At the r²SCAN with semicore states level, a Ga atom (bonded to 4 O at 1.80 to 1.90 Å) (the lower in coupling of 2 such) in amorphous GaZnO_x (Ga/Zn = 1/2) (defect-free, quenched sample 1) (remark: such values missed their lab check; a learned potential made the glass) shows a ⁷¹Ga NMR quadrupolar coupling parameter C_Q of 16.7 MHz.